Calculated properties

We ran HSE06-D3(BJ)//r²SCAN+rVV10 on the reaction O-H* + O-SnMe(NMe2)2* → (O)2SnMe(NMe2)* + HNMe2 (later ligand exchange; following O-H* + SnMe(NMe2)3 → O-SnMe(NMe2)2* + HNMe2; the grafted Sn is bonded to one O of the surface) on OH-functionalized amorphous SiO₂ (4.1 groups/nm²) (1.45 nm² surface cell) (remark: r2SCAN+rVV10 missed its lab check on barriers; a higher saddle may lie on the way; one patch of a glass that a learned potential made) and found that its activation energy Ea is 0.50 eV, its reverse activation barrier Ea,r with respect to the adsorbed products is 0.82 eV and its overall barrier for reaction and desorption, taken as the largest uphill energy difference from any earlier to any later state is 0.95 eV.